Calculated properties

Calculations on CaScTaN$_{3}$ (space group P3m1, no. 156) with r2SCAN+rVV10 yield a total magnetic moment per atom of 0.00 μB per atom.

With r²SCAN, we obtain for TlCl (space group Pm$\bar{3}$m, no. 221) a total magnetic moment per atom of 0.00 μB per atom.

Calculations on GaSn2TaO6 (space group R3) with r2SCAN+rVV10 yield a total magnetic moment per atom of 0.00 μB per atom.

Calculations on BiCdO$_{2}$Cl (space group P2$_{1}$/m, no. 11) with r²SCAN yield a total magnetic moment per atom of 0.00 μB per atom.

With r2SCAN+rVV10, we obtain for RhPt$_{2}$Bi$_{2}$Te$_{2}$ (space group R3m, no. 160) a total magnetic moment per atom of 0.00 μB per atom.

Calculations on Cs3SbTe3 (space group R3m) with r2SCAN+rVV10 yield a total magnetic moment per atom of 0.00 μB per atom.

With r²SCAN, we obtain for ScNb4GaSi3 (space group Pc) a total magnetic moment per atom of 0.00 μB per atom.

With r²SCAN, we obtain for CaZnSn (space group P6$_{3}$mc, no. 186) a total magnetic moment per atom of 0.00 μB per atom.

With r²SCAN, we obtain for UTi2TeO10 (space group C2/c) a total magnetic moment per atom of 0.00 μB per atom.

Calculations on RbLiMoO4 (space group Pc) with r²SCAN yield a total magnetic moment per atom of 0.00 μB per atom.

Calculations on CdAsP (space group I212121) with r²SCAN yield a total magnetic moment per atom of 0.00 μB per atom.

With r²SCAN, we obtain for NaBa$_{2}$Au$_{3}$ (space group P$\bar{3}$m1, no. 164) a total magnetic moment per atom of 0.00 μB per atom.

With r²SCAN, we obtain for Ra$_{2}$SmBiO$_{6}$ (space group Fm$\bar{3}$m, no. 225) (remark: 4f moments left out) a total magnetic moment per atom of 0.00 μB per atom.

With r²SCAN, we obtain for TlSe (space group R$\bar{3}$m, no. 166) a total magnetic moment per atom of 0.00 μB per atom.

Calculations on Li$_{2}$CaSi (space group Fm$\bar{3}$m, no. 225) with r²SCAN yield a total magnetic moment per atom of 0.00 μB per atom.

Calculations on ZrAl$_{2}$ (space group Fd$\bar{3}$m, no. 227) with GGA-PBE yield a total magnetic moment per atom of 0.00 μB per atom.